First-principles data

Within DFT (r2SCAN), MgHfPdAu in No. 216 is found to have an ω<sub>p</sub> of 5.99 eV, a Fermi velocity v<sub>F</sub> (rms) of 6.96 ×10⁵ m/s and a product of electrical resistivity ρ and carrier mean free path λ of 9.81 ×10⁻¹⁶ Ω m².

HfTi<sub>2</sub>Ga in No. 123 was studied in DFT (r2SCAN), where its ω<sub>p</sub> equals 2.96 eV, its Fermi velocity v<sub>F</sub> (rms) equals 2.84 ×10⁵ m/s, its product of electrical resistivity ρ and carrier mean free path λ equals 16.8 ×10⁻¹⁶ Ω m², its lowest plasma frequency ω<sub>p</sub> equals 2.67 eV, its maximum plasma frequency equals 3.46 eV and its ρλ product along the best axis equals 12.3 ×10⁻¹⁶ Ω m².

Within DFT (r2SCAN), LaGaAl in No. 62 is found to have an ω<sub>p</sub> of 2.47 eV, a Fermi velocity v<sub>F</sub> (rms) of 3.12 ×10⁵ m/s, a product of electrical resistivity ρ and carrier mean free path λ of 26.8 ×10⁻¹⁶ Ω m², a lowest plasma frequency ω<sub>p</sub> of 2.16 eV, a maximum plasma frequency of 2.64 eV and a ρλ product along the best axis of 23.3 ×10⁻¹⁶ Ω m².

Within DFT (r2SCAN), Y2HfAl9 in P4/mmm is found to have an ω<sub>p</sub> of 5.03 eV, a Fermi velocity v<sub>F</sub> (rms) of 8.65 ×10⁵ m/s, a product of electrical resistivity ρ and carrier mean free path λ of 18.9 ×10⁻¹⁶ Ω m², a lowest plasma frequency ω<sub>p</sub> of 4.81 eV, a maximum plasma frequency of 5.14 eV and a ρλ product along the best axis of 17.5 ×10⁻¹⁶ Ω m².

Ni<sub>2</sub>Si<sub>3</sub> in No. 194 was studied in DFT (r2SCAN), where its ω<sub>p</sub> equals 6.37 eV, its Fermi velocity v<sub>F</sub> (rms) equals 8.60 ×10⁵ m/s, its product of electrical resistivity ρ and carrier mean free path λ equals 10.7 ×10⁻¹⁶ Ω m², its lowest plasma frequency ω<sub>p</sub> equals 5.09 eV, its maximum plasma frequency equals 6.92 eV and its ρλ product along the best axis equals 9.18 ×10⁻¹⁶ Ω m².

Within DFT (r2SCAN), MgAu<sub>3</sub>Sn in No. 59 is found to have an ω<sub>p</sub> of 5.77 eV, a Fermi velocity v<sub>F</sub> (rms) of 9.16 ×10⁵ m/s, a product of electrical resistivity ρ and carrier mean free path λ of 14.3 ×10⁻¹⁶ Ω m², a lowest plasma frequency ω<sub>p</sub> of 5.22 eV, a maximum plasma frequency of 6.51 eV and a ρλ product along the best axis of 12.2 ×10⁻¹⁶ Ω m².

Nb<sub>3</sub>GaCN in No. 164 was studied in DFT (r2SCAN), where its ω<sub>p</sub> equals 3.86 eV, its Fermi velocity v<sub>F</sub> (rms) equals 4.54 ×10⁵ m/s, its product of electrical resistivity ρ and carrier mean free path λ equals 16.4 ×10⁻¹⁶ Ω m², its lowest plasma frequency ω<sub>p</sub> equals 1.96 eV, its maximum plasma frequency equals 4.52 eV and its ρλ product along the best axis equals 12.2 ×10⁻¹⁶ Ω m².

La2AuP2O in C2/m was studied in DFT (r2SCAN), where its ω<sub>p</sub> equals 0.45 eV, its Fermi velocity v<sub>F</sub> (rms) equals 2.48 ×10⁵ m/s, its product of electrical resistivity ρ and carrier mean free path λ equals 654 ×10⁻¹⁶ Ω m², its lowest plasma frequency ω<sub>p</sub> equals 0.20 eV, its maximum plasma frequency equals 0.56 eV and its ρλ product along the best axis equals 438 ×10⁻¹⁶ Ω m².